Calculated properties

ScCrO3 [Ibca], temperature: 300
functional: Boltzmann equation in PET-OMat, on a structure that the potential relaxed and DFT didn't
isotropic average of the lattice thermal conductivity κ_l at room temperature from MLP-based BTE calculations: 15.84 W/mK
maximum directional lattice thermal conductivity κ_lat at room temperature (BTE with MLIP force constants): 17.24 W/mK
smallest eigenvalue of κ_lat (ML potential, phonon BTE, T = 300 K): 14.64 W/mK
ratio of κ_L along the most conductive direction to that along the least conductive at room temperature (Boltzmann transport, ML interatomic potential): 1.18
average lattice thermal conductivity without isotope scattering at room temperature from the Boltzmann transport equation with a machine-learned interatomic potential: 15.88 W/mK
avg. phonon linewidth/frequency (300 K, BTE, ML potential): 0.94 %